Computed values

[harmonic transition-state theory on rev-vdW-DF2] the reaction SiH3OH* → SiH2OH* + H* on Si-terminated tetragonal WSi2(112) (remark: this method missed its lab check on barriers): log₁₀ of the forward rate constant kf (s⁻¹) at 200 °C = 8.4, log₁₀ of the forward rate constant kf (s⁻¹) at 300 °C = 9.0, log₁₀ of the forward rate constant kf (s⁻¹) at 400 °C = 9.4, log10(k_rev/s⁻¹) at 300 °C, per site at unit coverages = 0.9, log10 of the reactive sticking coefficient at 300 °C = -2.6
[harmonic transition-state theory on rev-vdW-DF2] surface reaction B2* → 2 B* over the Si-terminated (10-12) plane of NbSi2 (remark: this method missed its lab check on barriers; the surface itself rearranges; a lower path, on which other bonds change too, may exist): log₁₀ of the forward rate constant kf (s⁻¹) at 200 °C = 3.8, log₁₀ of the forward rate constant kf (s⁻¹) at 300 °C = 5.4, log₁₀ of the forward rate constant kf (s⁻¹) at 400 °C = 6.6, log10(k_rev/s⁻¹) at 300 °C, per site at unit coverages = -0.9
[r2SCAN+rVV10] otherwise H-terminated Si(001)-(2×1) with rebonded SB steps, reaction SnCl4(g) → SnCl3* + Cl* (dissociative adsorption) at two neighbouring rebonded atoms at a step's foot (bare Si and bare Si), 4.73 nm² slab cell (remark: not checked against measurements): reaction energy from separated reactants to product = -3.46 eV
[TASK] threefold-coordinated Si atom bonded to two Si and one O near the interface in HfO2 on Si(001) with a nitrided SiO2 interlayer, depth 0.4 Å in the Si, upper (001) face against SiO2, interface 1 (remark: one site in one model; shallow levels aren't counted): energetically favored charge state with EF at the VBM of silicon = 0.00 e, defect charge state with the Fermi level at the Si conduction band edge = -1 e
[r2SCAN-D4//ωB97X-D3(BJ)] process SnH3F(g) + e⁻ → SnH2F(g) + H⁺(g) + 2e⁻ (remark: not checked against measurements): thermochemical threshold at 0 K = 16.66 eV
[r2SCAN] zinc telluride [F-43m, No. 216], Cu in an interstitial site at the intrinsic (111) stacking fault, charge state +1 (remark: not checked against measurements): minimum segregation energy over sites in the planar fault, for the side of the polar fault on which the defect has the lower energy, negative if bound to the fault = -0.050 eV
[rev-vdW-DF2] cyclo[CH2CH2CH2CH2CHCH](ads) → cyclo[CH2CH2CH2CHCHCH](ads) + H(ads) over Si-terminated Mo3Si (110): TS C···H distance (bond cleavage) = 1.65 Å, ν_imag of the transition state (magnitude, slab frozen) = 723 cm^-1, Bader charge on the adsorbate in the transition state (net) = -0.85 e, ZPE difference between transition state and initial state = -0.18 eV
[ωB97M-V//ωB97X-D3(BJ)] gas-phase protolytic ligand exchange between TiCl4 and CH3CH(CH3)OH forming Ti(CH3CH(CH3)O)Cl3 and HCl: Eckart-barrier tunneling enhancement factor at the highest saddle point at 100 °C = 1.6, Eckart-barrier tunneling enhancement factor at the highest saddle point at 200 °C = 1.3, Eckart-barrier tunneling enhancement factor at the highest saddle point at 300 °C = 1.2, Eckart-barrier tunneling enhancement factor at the highest saddle point at 400 °C = 1.2
[RPBE on rescaled rev-vdW-DF2 geometries] subsurface O migration toward the (110) surface of W, 1.8 O atoms/nm², from its most stable site 2.15 to 4.3 Å deep to that on the surface: overall energy barrier without zero-point correction = 0.58 eV
[rev-vdW-DF2] clean anatase TiO2(101) surface, ordered monolayer of the sulfonic acid C12H26O3S (R-SO3H → RSO3* + H*, R = dodecyl, H* on a surface anion), molecules packed at 2.58 per nm², 1 to a cell (remark: this kind of calculation missed its lab check): z_max(molecules) − z_max(uncoated surface), excluding H atoms = 9.3 Å
[PBEsol on r2SCAN geometries] Ti2AlN [P63/mmc, No. 194], vacancy-mediated Si diffusion, occupying the Al lattice site, associated with a missing Al atom (remark: not checked against measurements): Eb(solute–vacancy), with Eb > 0 for attraction = 0.15 eV
[one-shot HSE06 on r2SCAN+rVV10 orbitals and geometries] free-standing HfO2 slab (parent phase: polar orthorhombic Pca21, orientation: (101), cation layers: 12), 3 adsorbed H2O per face in a 36 Å² cell, negative face given 1 H⁺ taken from the positive face, polar direction c (remark: not checked against measurements): E_surf (mean of both faces, relative to the crystal and free H2O at 0 K) = -0.06 J/m^2, E_rel w.r.t. monoclinic P21/c bulk and H2O(g) at 0 K = 60.0 meV per cation, relative energy of the parent bulk polymorph, referenced to bulk monoclinic P21/c = 71.9 meV per cation, H2O uptake energy per cell with respect to the clean slab (negative values favor uptake) = -9.611 eV
[ωB97M-V//ωB97X-D3(BJ)] gaseous HfCl2(O2CH), name: dichloro(formato)hafnium (remark: not checked against measurements): adiabatic ionization potential = 6.66 eV
[DD-PBE0 on HSE06 geometries] antiferrodistortive strontium titanate, Mg replacing Ti (Mg_Ti), charge -1, spin 1/2, about C1 symmetry, nucleus: Sr with 12 O at 2.61 to 2.92 Å, 2.61 Å from the atom with the most spin (remark: this charge is never the stable one; some of the distortion may be the host's own): ⁸⁷Sr quadrupolar coupling constant CQ = 13.3 MHz, integrated spin magnetization in the atom's Voronoi volume = -0.004 electrons
[RPBE on rescaled r2SCAN geometries] TiSi2 [Fddd], interstitial Cl, most stable site, Cl takes a site of Si and pushes that atom out, Cl next to 5 Ti and 10 Si, host Si displaced off the lattice sites, Cl taken from HCl with release of H2 (remark: not checked against measurements): heat of solution without zero-point correction = 4.75 eV, ZPE-corrected solution energy (ZPE from r2SCAN) = 4.75 eV
[HSE06//r2SCAN+rVV10] (0001) surface of AlN, three quarters of its topmost aluminum atoms capped by NH2 and the remainder by NH3, following adsorption of 6.0 HF per square nanometer, reaction HF(g) → HF(surface, split or whole), lateral cell area of 1.00 nm² (remark: not checked against measurements; the polar slab has an unscreened field): average reaction energy from zero to this coverage = -1.69 eV, incremental reaction energy, averaged from 4.0 per nm² up to this coverage = -1.79 eV
[ωB97M-V//ωB97X-D3(BJ)] gas-phase dissociation MoCl3(NEtMe)⁻ → MoCl2(NEtMe)⁻ + Cl (remark: not checked against measurements): dissociation energy D_0 = 4.27 eV
[r2SCAN] wurtzite AlN with Sc on 25% of the cation sites, with the dopants confined to every second basal plane, stress-free, Al36Sc12N48 cell: longitudinal acoustic velocity along c (open circuit) = 9.57 km s⁻¹
[harmonic transition-state theory on optB88-vdW//rev-vdW-DF2] reaction MoCp(NO)* → Mo(NO)* + (Cp)* on Mo(321) (remark: the same calculation in rev-vdW-DF2 missed its lab check on barriers; DFT didn't follow the whole path): log₁₀ of the forward rate constant kf (s⁻¹) at 200 °C = 5.3, log₁₀ of the forward rate constant kf (s⁻¹) at 300 °C = 6.8, log₁₀ of the forward rate constant kf (s⁻¹) at 400 °C = 7.9
[r2SCAN] low-density a-InGaZnO4 (ρ = 4.75 g/cm³), O atom (bonded to 2 In and 2 Zn at 1.95 to 2.20 Å), quenched, defect-free, sample ID 4 (remark: such values missed their lab check; a learned potential made the glass): ¹⁷O NMR quadrupolar coupling parameter C_Q = -1.24 MHz, EFG asymmetry parameter η = 0.27
[harmonic transition-state theory on RPBE//rev-vdW-DF2] reaction Rh(C2H4)2(Cp)* → Rh(C2H4)2* + (Cp)* on Si-terminated MnP-type RhSi(011) (axes b < a < c) (remark: DFT didn't follow the whole path; the saddle is mainly another motion than the bond's breaking): log10(k_rev/s⁻¹) at 300 °C, per site at unit coverages = -4.3, log10 of the reactive sticking coefficient at 300 °C = -15.0
[scalar-relativistic MP2] isolated Te⁰–Os⁰ atom pair, lowest-energy state found, with respect to the isolated atoms (remark: not checked against measurements): interatomic potential energy U(r) at r = 1 Å = 311.2 eV, interatomic potential energy U(r) at r = 1.1 Å = 199.6 eV
[r2SCAN-D4//ωB97X-D3(BJ)] gas-phase dissociative ionization e⁻ + Mo(MeCp) → Mo⁺ + MeCp + 2 e⁻ (remark: not checked against measurements): thermochemical threshold at 0 K = 9.45 eV
[transition-state theory on RPBE//r2SCAN+rVV10] clean Si0.5Ge0.5(001)-(2×1) with ain-plane = a_Si (ε = −2.0%), reaction SiH4(g) → SiH3* + H* (dissociative adsorption; SiH3 goes to the Si atom and H to the Ge atom) at the two atoms of one dimer (bare Si and bare Ge), 2.36 nm² slab cell (remark: r2SCAN+rVV10 missed its lab check on barriers; one random arrangement of the alloy): log rate (base 10, s⁻¹ per free site) with the gas at 1 Torr as the initial state, at 400 °C = -2.3, log rate (base 10, s⁻¹ per free site) with the gas at 1 Torr as the initial state, at 600 °C = -1.0, log rate (base 10, s⁻¹ per free site) with the gas at 1 Torr as the initial state, at 800 °C = -0.1, log rate (base 10, s⁻¹ per free site) with the gas at 1 Torr as the initial state, at 1000 °C = 0.5